Simulation summary

Q: What does DFT (PBEsol) give for MgAlB$_2$C$_2$ (No. 25)?
A: The ΔH$_f$ is 0.26 eV atom⁻¹.